Calculated properties

TbPdGa in Pnma by r²SCAN → bulk modulus 103 GPa
Ba2CaPd3Sb4 in P-4m2, Mössbauer signal from 121Sb nuclei by r2SCAN+rVV10 → average isomer shift relative to InSb 0.20 mm/s
BaEu2Mn2O7 in Cmcm by r2SCAN+U → formation energy per atom -2.78 eV/atom
AuGe12Si16P3 in P1 by r²SCAN → band gap E_g neglecting spin-orbit coupling (r2SCAN) 0.13 eV
Rb8Au5Br in I-4 by r²SCAN → formation energy per atom -0.49 eV/atom
Ca2Au7Zn12 in P-6 by r²SCAN → elastic tensor component C11 99.3 GPa, elastic tensor component C12 74.9 GPa, elastic tensor component C13 87.1 GPa, elastic tensor component C33 104 GPa, elastic tensor component C44 27.8 GPa
Sc2CoGa in P4/mmm by r²SCAN → rigidity modulus 62.3 GPa, Young's modulus of elasticity 153 GPa, Poisson ratio 0.23, volumetric mass density 5.25 g cm⁻³, bulk modulus under hydrostatic loading 92.6 GPa, universal elastic anisotropy (A_U) 0.35
Ca2IrGa in R3m by r2SCAN+rVV10 → reflectance dip wavelength 650 nm, reflectivity at the bottom of the spectral dip 41 %
garnet-type Mn3Fe2Ge3O12 by r2SCAN+U → average Bader volume per Mn atom 10.2 Å³, average Bader volume per Fe atom 7.4 Å³, average Bader volume per Ge atom 7.8 Å³, average Bader volume per O atom 12.7 Å³
Tl2AgBrCl3 in Amm2 by r2SCAN+rVV10 → effective hole mass parallel to a 0.44 m_0, m_h* (∥ b) 0.47 m_0, hole effective mass along the c axis 0.76 m_0
LiAg2Ge in Fm-3m by r²SCAN → ε_2^inter(3 eV) 13, ε_2^inter(5 eV) 6.3
Sc5AlSn3 in P6_3/mcm by r²SCAN → d_NN(Sc–Al) 2.79 angstrom, d_NN(Sc–Sn) 2.95 angstrom, distance between nearest scandium atoms 3.05 angstrom